[RPBE//rev-vdW-DF2] reaction Ru(cyclo[C(CH2CH3)CCHCHCH])(EtCp)* → Ru(EtCp)* + cyclo[C(CH2CH3)CCHCHCH]* on Ru(10-15) (remark: the barrier may be too low, as DFT didn't follow the whole path): activation barrier from the adsorbed reactant = 1.05 eV
[r2SCAN+rVV10//rev-vdW-DF2] reaction iPr-dad* → CH3CH(CH3)NCHCNCH(CH3)CH3* + H* on Co/Si-terminated CoSi(100), iPr-dad: 1,4-diisopropyl-1,4-diazabutadiene (remark: the same calculation in rev-vdW-DF2 missed its lab check; the energy of spin polarization is rev-vdW-DF2's; the slab's lower magnetic state isn't used): activation barrier from the adsorbed reactant = 0.52 eV